First-principles data

PBE0-D3(BJ)//ωB97X-D3(BJ) run on the gas-phase dissociative ionization e⁻ + InCl2(AsH3) → InCl2⁺ + AsH3 + 2 e⁻ (remark: not checked against measurements) finished: thermodynamic threshold energy at 0 K = 8.53 eV
ωB97M-V/SMD//B3LYP-D4 with no outer waters and a literature proton hydration energy run on aqueous deprotonation step [VO2(OH)2]⁻ → [VO3(OH)]²⁻ + H⁺ (remark: this method missed its lab check; the method's mean absolute error on like measurements is 4.1 log units) finished: pKa value at 25 °C = 14.3, standard reaction free energy ΔG° at 25 °C = 81.4 kJ mol⁻¹
PBE0-D3(BJ)//ωB97X-D3(BJ) run on the gas-phase abstraction GeCl4 + SiCl3 → GeCl3 + SiCl4 finished: reaction enthalpy ΔHr (298 K) = -70.9 kJ mol⁻¹
PBE0-D3(BJ)//ωB97X-D3(BJ) run on the gas-phase dissociation Mo(NtBu)(NMe2) → Mo(NMe2) + NtBu (remark: not checked against measurements) finished: BDE(0 K) = 4.56 eV
DFT-r2SCAN run on diamond cubic Si (Fd-3m), B on Si's site next to Ga on Si's site, charge 0, C3v symmetry (remark: the structure may be metastable in r2SCAN; the ground state's spin is unsure; the structure changed as it relaxed) finished: average B–Si bond length (3 bonds of the defect B, 64-site supercell, single k-point) = 2.048 Å, total magnetic moment (spin contribution) = 0 μ_B
r2SCAN+rVV10//rev-vdW-DF2 run on the reaction CH3OH* + O* → CH3O* + OH* on Ru(0001) (remark: the same calculation in rev-vdW-DF2 missed its lab check) finished: activation energy Ea (reference: reactants adsorbed separately) = 0.56 eV
transition-state theory on r2SCAN+rVV10 with PBEsol's prefactor run on a single W adatom at an A step (with a square microfacet) of Pt(111) (remark: this method missed its lab check on barriers; the adatom is metastable, as it's lower once it enters or rearranges the surface; the program warned about an electronic state; the slab's magnetism may be an artefact) finished: rate constant k(25 °C) per path for terrace hops = 1.4e+09 s⁻¹, rate constant k(100 °C) per path for terrace hops = 6.8e+09 s⁻¹, rate constant k(250 °C) per path for terrace hops = 4.3e+10 s⁻¹, rate constant k(400 °C) per path for terrace hops = 1.2e+11 s⁻¹
RPBE//rev-vdW-DF2 run on surface decomposition of CH3CHCH* to CH3CCH* + H* on the Si termination of Mo3Si(110) (remark: not checked against measurements) finished: surface reaction energy ΔE, each adsorbate in its own cell = 0.43 eV
PBE0-D3(BJ) run on gas-phase reaction HfCp2F2 → HfCp2F + F finished: Hf-F internuclear distance to the outgoing ligand in the undissociated reactant = 1.930 Å, total Wiberg-Mayer bond order to the leaving ligand = 0.78, k_rel (relaxed force constant) of the bond undergoing dissociation = 340 N/m, sum of Bader atomic charges over the leaving ligand in the reactant = -0.74 e, vertical electronic dissociation energy (unrelaxed fragments) = 633 kJ mol⁻¹
DFT-r2SCAN run on amorphous In-Ga-Zn oxide (In:Ga:Zn = 2:1:1), Zn atom (bonded to 4 O; 2.82 Å from the defect) at interstitial H (charge -1; as a hydroxyl; nearest metals Ga at 2.3 Å, Zn at 2.5 Å, In at 2.7 Å, In at 2.8 Å and Zn at 2.8 Å) (remark: such values missed their lab check; a learned potential made the glass; it may ionize in a larger cell; metals trap two of the electrons, and in HSE06 such forms are almost never as stable as charge +1; includes a lasting rearrangement of the glass) finished: zinc-67 quadrupolar coupling C_Q = -14.7 MHz, EFG tensor asymmetry = 0.73
detailed balance with unit sticking on optB88-vdW//rev-vdW-DF2 run on HI adsorbed on Ni-terminated δ-Ni2Si(100) (axes b < a < c) (remark: the same calculation in rev-vdW-DF2 missed its lab check on binding energies) finished: log10 of the desorption rate constant in s⁻¹ at 200 °C = 7.0, log10 of the desorption rate constant in s⁻¹ at 300 °C = 8.3, log10 of the desorption rate constant in s⁻¹ at 400 °C = 9.1
r2SCAN on r2SCAN+rVV10 geometries run on non-crystalline InGaZnO4 carrying 6.9 OH per nm² of surface, surface Ga atom (bonded to 4 O, and to O of the adsorbate; 2.4 Å below the adsorbate-free surface's top heavy atom) beside intact adsorbed acetic acid, coverage 0.86 per nm² (remark: one small patch, and a learned potential made the glass; the surface is metastable, as it has a lower form) finished: ground-state Bader charge of Ga = 1.94 e, Bader charge of Ga with the core hole (hole charge included) = 2.33 e
r2SCAN with spin–orbit coupling + Boltzmann transport with a constant mean free path run on Pd5Ga3 (Pbam, #55), r2SCAN structure, axes c < a < b (remark: not checked against measurements) finished: relative resistivity change in a transverse magnetic field (orbital effect, averaged over three axes, B times mean free path of 100 T nm) = 2.8 %, relative resistivity change in a transverse magnetic field (orbital effect, averaged over three axes, B times mean free path of 1000 T nm) = 59 %, orbital contribution to the longitudinal magnetoresistance at Bλ = 100 T nm, averaged over x, y and z = 1.3 %, orbital contribution to the longitudinal magnetoresistance at Bλ = 1000 T nm, averaged over x, y and z = 19 %
optB88-vdW//rev-vdW-DF2 run on reaction Al(hfac)Cl2* → Al(hfac)Cl* + Cl* on Al-terminated θ-CuAl2(001), hfac: hexafluoroacetylacetonate (remark: the same calculation in rev-vdW-DF2 missed its lab check) finished: reaction barrier measured from the adsorbed reactant = 0.42 eV, TS energy vs. gas-phase reactant = -2.45 eV
DFT-r2SCAN run on amorphous InZnO_x (In/Zn = 1/3), O atom (bonded to 1 In and 3 Zn; 2.67 Å from the defect) at an O vacancy holding one H (charge +1; as H on metal; the missing O was bonded to 2 In and 2 Zn; nearest metals Zn at 1.8 Å, Zn at 2.3 Å, In at 2.5 Å, In at 2.6 Å and Zn at 2.8 Å) (remark: not checked against measurements; a learned potential made the glass; without the cell's charged background, about 0.2 eV higher per unit of positive charge; with the core hole its sign may differ) finished: O 1s BE shift (initial state only) vs. mean O BE of the defect-free film = 0.17 eV, initial-state chemical shift of the O 1s XPS binding energy from the same atom's defect-free value = 0.04 eV
ωB97M-V//ωB97X-D3(BJ) run on gas-phase dissociation Ti(NMe2)4 → Ti(NMe2)3 + NMe2 (remark: not checked against measurements) finished: BDE(0 K) = 3.25 eV
r2SCAN ΔSCF on r2SCAN+rVV10 geometries run on bare Co(0001), surface Co atom (bonded to 9 Co, and to C of the adsorbate; level with the adsorbate-free surface's top heavy atom; one of 2 alike) beside reacted EtI (split into C2H5 (on Co) and I (on Co)), coverage 1.19 per nm² (remark: its lab check passed, but had no case like this; other products may be lower; about the mean of a spin-split line) finished: binding energy offset of the cobalt 2p3/2 photoemission peak from the substrate's own peak = -0.05 eV, initial-state Co 2p3/2 chemical shift referenced to the substrate signal = -0.10 eV, Co 2p3/2 final-state shift vs. the substrate line = 0.05 eV
RPBE on rescaled rev-vdW-DF2 geometries run on Si_Ta in ε-TaN(10-11) (N termination, site depth 0.6 Å) (remark: the same calculation in rev-vdW-DF2 missed its lab check on pure metals) finished: Si-for-Ta substitution energy vs. solid silicon and tantalum = 1.23 eV
LAK run on ScRuP (P-62m), r2SCAN structure finished: areal ballistic conductance for transport normal to the (0001) plane = 0.805 ×10¹⁵ S/m², areal ballistic conductance for transport normal to the (10-10) plane = 0.132 ×10¹⁵ S/m², areal ballistic conductance for transport normal to the (11-20) plane = 0.131 ×10¹⁵ S/m², areal ballistic conductance for transport normal to the (10-11) plane = 0.683 ×10¹⁵ S/m²
transition-state theory on r2SCAN+rVV10 run on bare (110) face of tungsten, reaction Hf(NEtMe)4 → C12H31HfN4* + H* (by C-H scission; Hf(NEtMe)4 = tetrakis(ethylmethylamido)hafnium) at a full inhibitor layer of acetylacetone (enol) (bound by Hacac → C5H7O2* + ½ H2; 2.7 per nm²), 1.48 nm² cell, gas at 10 Pa (remark: not checked against measurements; with estimated vibrations) finished: Arrhenius activation energy of the reaction from the adsorbed state at 250 °C = 1.86 eV, log10(A / s⁻¹) for the reaction from the adsorbed state at 250 °C = 9.4, log10 of the first-order rate constant for reaction of the adsorbed species, in s⁻¹, at 250 °C = -8.5, log10 of the reactive uptake coefficient at 250 °C = -21.4
PBEsol + Boltzmann transport run on fcc iridium (100) surface with 14.4 oxygen atoms per square nanometer, deposited at random sites and annealed, mean of 2 samples, 118 Å² surface cell (remark: the same calculation in r2SCAN missed its lab check) finished: surface diffuseness 1 − p (0 = fully specular) = 0.768, slope of film resistivity versus inverse thickness per surface, thick-film limit = 5.64 μΩ cm nm
DFT-r2SCAN run on α-Si3N4 (P31c), Pt on Si's site, on the 6c site with 4 N neighbours at a mean 1.74 Å finished: Bader charge of the Pt atom in charge state +2 = 1.39 e, Bader charge of the Pt atom in charge state +1 = 1.26 e, Bader charge of the Pt atom in charge state -1 = 0.86 e, Bader charge of the Pt atom in charge state -2 = 0.54 e, Bader charge of the Pt atom in charge state -3 = 0.02 e, Bader charge of the Pt atom in charge state -4 = -0.47 e
DFT-HSE06 run on wurtzite-structure Al0.83Sc0.17N with 16.7% of its cation sites occupied by Y, stress-free, one quasi-random Al32Sc8Y8N48 cell, single domain (remark: not checked against measurements) finished: stress-form piezoelectric constant (e33) = 2.27 C m⁻², stress-form piezoelectric constant (e31) = -0.72 C m⁻², stress-form piezoelectric constant (e15) = -0.33 C m⁻², clamped-film piezoelectric coefficient e31,f = -2.02 C m⁻²
RPBE//rev-vdW-DF2 run on Al(C2H5)2I* → Al(C2H5)I* + C2H5* on Al-terminated Al3Ta(110) (remark: no saddle was found on the path) finished: maximum energy along the proposed reaction path, relative to the adsorbed reactant = 0.08 eV, peak energy of the proposed reaction pathway with respect to the gaseous reactant = -0.50 eV